Calculated properties

compound; case; method; remark; infrared intensity (per cell, field normal to the surface) [km/mol]
otherwise H-covered Si(111); band of the rock of PH2 bonded to Si (one mode per cell) at the reacting site after the step PH3(g) → PH2* + H* (at two neighbouring top atoms (bare Si and bare Si)), 1.2 nm² cell; rev-vdW-DF2; "not checked against measurements; the product may have lower forms"; 0.0
OH-terminated α-cristobalite SiO2(101) with 4.9 single Si-OH groups per nm²; "band of the skeletal bend at CH bonded to two C and Hf (the higher in wavenumber of 2 such; 2 modes per cell) at the reacting site after the step O-H* + Hf(MeCp)2Me(OMe) → O-Hf(MeCp)2(OMe)* + CH4, 1.6 nm² cell"; rev-vdW-DF2; "not checked against measurements; the product may have lower forms"; 0.2